Simulation summary

[DD-PBE0] O-site N dopant in low-density a-InGaZnO4 (5.53 g/cc), at an O site originally bonded to Zn at 1.96 Å, In at 2.05 Å, In at 2.07 Å (remark: a learned potential made the glass; not checked against measurements, and a related check on crystals missed; a single hole may be bound too weakly; one site in one model): (0/−) thermodynamic transition level below the conduction band edge = 1.03 eV, (0/−) thermodynamic transition level above the valence band edge = 2.45 eV